Calculated properties

CSe [P2_13] was studied in rev-vdW-DF2 (remark: without LO-TO splitting), where its highest optical phonon frequency at Γ equals 901 cm⁻¹.
HfZrHg2 [P4mm] was studied in DFT (PBEsol) (remark: without LO-TO splitting), where its highest optical phonon frequency at Γ equals 174 cm⁻¹.
Al2Cu2NiPtTi2 [P-4m2] was studied in SevenNet-0 (machine-learned potential) (remark: without LO-TO splitting), where its highest optical phonon frequency at Γ equals 274 cm⁻¹.
Within PET-MAD-S 1.6 (machine-learned potential), AlGaScN3 [P3m1] (remark: without LO-TO splitting) is found to have a highest optical phonon frequency at Γ of 741 cm⁻¹.
Au2ScLuO6 [P2/m] (on the lattice of ScGaAu2O6) was studied in DFT (r2SCAN) (remark: without LO-TO splitting), where its highest optical phonon frequency at Γ equals 847 cm⁻¹.
Al3Rh [P6_3/mmc] was studied in DFT (PBEsol) (remark: without LO-TO splitting), where its highest optical phonon frequency at Γ equals 388 cm⁻¹.
Within hybrid DFT (HSE06), AgNa2Cl3 [Immm] (-2% biaxial strain in the (001) plane) (remark: without LO-TO splitting) is found to have a highest optical phonon frequency at Γ of 206 cm⁻¹.
Within DFT (PBEsol), ZrScN2 [P4/mmm] (-1.5% uniaxial strain along [110]) (remark: without LO-TO splitting) is found to have a highest optical phonon frequency at Γ of 552 cm⁻¹.
AlPd2Zr [Fm-3m] (on the lattice of ZrPd2In) was studied in HSE12 (remark: without LO-TO splitting), where its highest optical phonon frequency at Γ equals 206 cm⁻¹.
TaAlSe4 [P2/c] was studied in DFT (PBEsol) (remark: without LO-TO splitting), where its highest optical phonon frequency at Γ equals 332 cm⁻¹.
InGa2Al3Sb6 [P3m1] (at 2 GPa) was studied in MACE-MPA-0 (machine-learned potential) (remark: without LO-TO splitting), where its highest optical phonon frequency at Γ equals 304 cm⁻¹.
Within MACE-MPA-0 (machine-learned potential), ordered Hg0.25Zn0.75S0.25Te0.75 [P3m1] (+1.6% biaxial strain in the (10-10) plane) (remark: without LO-TO splitting) is found to have a highest optical phonon frequency at Γ of 263 cm⁻¹.